Li2FeO3 (P-1) was studied in r2SCAN+U, where its calculated minimum direct band gap equals 1.15 eV.
TlVMo3S8 (P-6m2, #187) was studied in HSE06, where its calculated minimum direct band gap equals 1.81 eV.
LuAc3Te6 (R-3c) was studied in r2SCAN+rVV10, where its volumetric mass density equals 7.65 g/cm³, its energy above the lowest-energy combination of other phases equals 75 meV/atom and its cohesive energy of the solid equals 4.89 eV/atom.
Within r2SCAN, UTa4C5 (R-3m, #166) is found to have a volumetric mass density of 14.42 g/cm³, an energy above the lowest-energy combination of other phases of -2 meV/atom, a cohesive energy of the solid of 8.19 eV/atom and a Fermi-level density of states of 0.46 per eV per atom.
MoBr2Cl (Pmmn, #59) was studied in r2SCAN+rVV10, where its net magnetic moment μ equals 0.00 Bohr magnetons per atom.
Ti5Ga4 (P63/mcm, #193) was studied in r2SCAN, where its formation energy per atom equals -0.50 eV/atom.
Within r2SCAN+U, YMn2O5 (Pbam) is found to have a mean atomic volume of 11.0 Å³ per atom.
Within r2SCAN+D4, NH2BrO4 (P1) is found to have a formation energy per atom of -0.46 eV/atom.
ilmenite-type lithium metaarsenate was studied in PBE, where its calculated band gap equals 3.49 eV.
Within r2SCAN+rVV10, CsMgMn3As3 (Pma2) is found to have a maximum altermagnetic spin splitting of 0.28 eV, a mean altermagnetic band splitting of 0.051 eV and an energy gain of the most stable altermagnetic configuration over the lowest non-altermagnetic one of 0.4 meV per magnetic atom.
thallium monosulfide (TlS) (Pnma, #62) was studied in r2SCAN+rVV10, where its net magnetic moment μ equals 0.00 Bohr magnetons per atom.
titanium(III) oxyfluoride (TiOF) (Pna21, #33) was studied in r2SCAN+U, where its formation energy per atom equals -3.37 eV/atom.